DFT results

With ωB97M-V//ωB97X-D3(BJ), we obtain for gaseous Fe(allyl)2 (name: bis(allyl)iron) (remark: not checked against measurements; unsure, as CCSD(T) disagrees) an IE_ad (rearranged cation structure) of 6.28 eV.
With ωB97M-V//ωB97X-D3(BJ), we obtain for gaseous Fe(SiH3)(CO)2 (name: dicarbonyl(silyl)iron) (remark: not checked against measurements; a ground state's spin is unsure; spin-contaminated) an IE_ad (rearranged cation structure) of 7.06 eV.
With ωB97M-V//ωB97X-D3(BJ), we obtain for gaseous Sn(allyl)Cl3 (name: (allyl)trichlorotin) (remark: not checked against measurements) an adiabatic ionization energy of 9.03 eV.
Calculations on gaseous Ni(MeCp)(allyl) (name: (allyl)(methylcyclopentadienyl)nickel) with r2SCAN-D4//ωB97X-D3(BJ) (remark: not checked against measurements; this method's vertical and adiabatic electronic energies are in an impossible order, so at least one is poor) yield an IE_ad (rearranged cation structure) of 7.17 eV.